First-principles data

Compound; System; Theory; Remark; Result
Rh at the Σ17 (530)[001] symmetric tilt grain boundary in bcc Mo; one solute atom per 0.87 nm²; RPBE; only its sign in r2SCAN was checked against measurements; ΔW_sep per solute atom (Rice-Wang), solute at the most stable site of either fracture surface, negative for embrittlement -0.23 eV
Rh at the coincidence interface of Cu(111) with N-terminated TiN(111); one solute atom per 0.66 nm², matched at 4:3 surface cells, rotated by 30°, TiN strained by -2.4% and -2.4%; DFT-r2SCAN; "this method missed its lab check; an idealized interface, with no sites tried inside the TiN"; "Rice-Wang embrittlement energy per solute atom, signed negative for embrittlers and positive for cohesion enhancers, solute ending up on the TiN fracture surface 0.76 eV; W_sep(segregated) − W_sep(clean) per unit area, solute on the TiN fracture surface 0.18 J m-2"
W at the Cu(111)/TaN(0001) coincidence interface with Ta-terminated WC-type TaN; one solute atom per 0.66 nm², matched at 4:3 surface cells, rotated by 30°, TaN strained by -0.6% and -0.6%; RPBE; "the same calculation in r2SCAN missed its lab check; an idealized interface, with no sites tried inside the TaN; the conductor would break within itself first"; Rice-Wang strengthening energy per solute atom (positive = strengthening, negative = embrittling), solute remaining on the Cu surface 1.11 eV
Cr at the Mo(001)/TiN(001) coincidence interface; one solute atom per 0.79 nm², matched at 8:9 surface cells, rotated by 45°, TiN strained by -0.7% and -0.7%; DFT-r2SCAN; "this method missed its lab check; an idealized interface, with no sites tried inside the TiN"; "Rice-Wang strengthening energy per solute atom (positive = strengthening, negative = embrittling), solute remaining on the Mo surface -0.01 eV; areal change in interface separation energy caused by the solute, solute left on the Mo surface 0.00 J m-2"
As substituting for Si at the coincidence interface of tetragonal MoSi2(110) with bcc Ta(110); one solute atom per 1.06 nm², matched at 3:7 surface cells, rotated by 24.7°, Ta strained by 1.4% and -3.1%; DFT-r2SCAN; "this method missed its lab check; an idealized interface, with no sites tried inside the Ta; the conductor would break within itself first"; "Rice-Wang strengthening energy per solute atom (positive = strengthening, negative = embrittling), solute remaining on the Ta surface -1.73 eV; areal change in interface separation energy caused by the solute, solute left on the Ta surface -0.26 J m-2"
Si at the Σ13 (431)[-111] STGB in fcc Cu; one solute atom per 0.98 nm²; DFT-PBEsol; only its sign in r2SCAN was checked against measurements; ΔW_sep per solute atom (Rice-Wang), solute at the most stable site of either fracture surface, negative for embrittlement -0.05 eV
Mo substituting for Ir at the Σ3 (112)[1-10] symmetric tilt grain boundary in CsCl-type IrAl; one solute atom per 0.88 nm²; DFT-r2SCAN; not checked against measurements; "ΔW_sep per solute atom (Rice-Wang), solute at the most stable site of either fracture surface, negative for embrittlement 0.64 eV; change in ideal work of separation per area, solute in its most stable free-surface site on either side 0.12 J m-2; E(solute at its most stable site on either fracture surface) − E(solute substituted in bulk IrAl) 0.79 eV"
silver at the coincidence-lattice interface between Mo(110) and the Si-terminated (111) face of cubic 3C-SiC; one solute atom per 0.84 nm², matched at 6:5 surface cells, rotated by 19.5°, SiC strained by 2.3% and 0.2%; DFT-PBEsol; "the same calculation in r2SCAN missed its lab check; an idealized interface, with no sites tried inside the SiC"; Rice-Wang strengthening energy per solute atom (positive = strengthening, negative = embrittling), solute remaining on the Mo surface -1.16 eV
Cu substituting for Al at the coincidence interface of Al₃Sc(111) with N-terminated WC-type TaN(0001); one solute atom per 0.87 nm², matched at 1:4 surface cells, rotated by 0°, TaN strained by -1.6% and -1.6%; DFT-PBEsol; "the same calculation in r2SCAN missed its lab check; an idealized interface, with no sites tried inside the TaN; the conductor would break within itself first; the fracture surfaces are metastable"; Rice-Wang embrittlement energy per solute atom, signed negative for embrittlers and positive for cohesion enhancers, solute ending up on the Al₃Sc fracture surface 0.38 eV
B at the Σ11 (113)[1-10] symmetric tilt grain boundary of fcc Au; one solute atom per 0.71 nm²; DFT-PBEsol; only its sign in r2SCAN was checked against measurements; ΔW_sep per solute atom (Rice-Wang), solute at the most stable site of either fracture surface, negative for embrittlement -0.29 eV
Mg at the coincidence interface of W(001) with TiN(001); one solute atom per 0.80 nm², matched at 8:9 surface cells, rotated by 45°, TiN strained by -0.2% and -0.2%; RPBE; "the same calculation in r2SCAN missed its lab check; an idealized interface, with no sites tried inside the TiN"; Rice-Wang embrittlement energy per solute atom, signed negative for embrittlers and positive for cohesion enhancers, solute ending up on the TiN fracture surface 1.22 eV
substitutional Zn on the Al site at the coincidence-site interface of Al-terminated θ-CuAl₂(001) and TiN(001); one solute atom per 0.72 nm², matched at 1:4 surface cells, rotated by 0°, TiN strained by 0.3% and 0.3%; DFT-r2SCAN; "this method missed its lab check; an idealized interface, with no sites tried inside the TiN"; "Rice-Wang embrittlement energy per solute atom, signed negative for embrittlers and positive for cohesion enhancers, solute ending up on the TiN fracture surface 1.69 eV; W_sep(segregated) − W_sep(clean) per unit area, solute on the TiN fracture surface 0.38 J m-2"